Simulation summary

hexagonal TaN (tantalum mononitride) (space group P$\bar{6}$2m), migration of the Ru interstitial / r2SCAN (remark: not checked against measurements; may not be converged with the cell's size) / solution energy at the highest saddle (against bulk Ru): 10.32 eV